Calculated properties

NbBiBa₂O₆ (C2/c, no. 15), Zr substitutional on Bi (Zr_Bi), 1 in 4
functional: r²SCAN
substitutional energy: -5.85 eV

Cu₅Zr (P6/mmm, no. 191), Mo substitutional on Zr (Mo_Zr), 1 in 6
functional: r²SCAN
substitutional energy: 2.79 eV

Mo₂TaB₂ (P4/mbm, no. 127), Al substitutional on B (Al_B), 1 in 12
functional: PET-OMat-S (machine-learned potential)
substitutional energy: 1.78 eV

Al₂Zn₂Y (I4/mmm, no. 139), In substitutional on Al (In_Al), 1 in 10
functional: OFR2
remark: doubtful: it includes the strain energy of another functional's geometry
substitutional energy: 0.35 eV

Mg3Cu8Zn (Cm), Pt substituting for Cu (site 3 of 4), 1 in 24
functional: r²SCAN-L
remark: doubtful: it includes the strain energy of another functional's geometry
substitutional energy: -1.04 eV

Zn₂Au₄YMg (R-3m, no. 166), Lu substitutional on Y (Lu_Y), 1 in 4
functional: PET-OMAD-S (machine-learned potential)
substitutional energy: 0.41 eV

AgCuAl2 (P3m1), Ga substituting for Al (next to 3 Ag and 9 Al), 1 in 18
functional: GGA-PBEsol
substitutional energy: 0.09 eV

SnGa₃Zn₄La₂ (C222, no. 21), Sr substitutional on La (Sr_La), 1 in 6
functional: SOGGA
remark: doubtful: it includes the strain energy of another functional's geometry
substitutional energy: 0.79 eV